[r2SCAN] Co6Ga2Al [C2/m, #12]: mean distance from the Co site to its 14 nearest neighbours = 2.659 Å
[PBEsol] Ni5CoCu4Bi2 [Cm, #8]: mean distance from the Co site to its 14 nearest neighbours = 2.658 Å